Simulation summary

1. PdTe (F-43m): DFT-LDA (remark: doubtful: it includes the strain energy of another functional's geometry) enthalpy of formation -0.01 eV/atom; vs experimental value: PdTe (P63/mmc): formation enthalpy -0.2 eV/atom (298 K)
2. Li2AgSc (Fm-3m): r²SCAN enthalpy of formation 0.05 eV/atom
3. Sn2C3Si3 (Amm2): SCAN+rVV10 enthalpy of formation 0.80 eV/atom
4. CaFe2O4-type Ti2NaO4: r²SCAN enthalpy of formation -3.07 eV/atom
5. Sn2Zn2Sr3 (Immm): AM05 (remark: doubtful: it includes the strain energy of another functional's geometry) enthalpy of formation -0.48 eV/atom
6. Mn3Fe5 (I4/mmm): DFT-LDA (remark: doubtful: it includes the strain energy of another functional's geometry) enthalpy of formation 0.09 eV/atom
7. C10H6I6N2O2 (P-1): DFT-LDA (remark: doubtful: it includes the strain energy of another functional's geometry) enthalpy of formation -0.18 eV/atom
8. V5B6 (Cmmm): GGA-PBEsol enthalpy of formation -0.89 eV/atom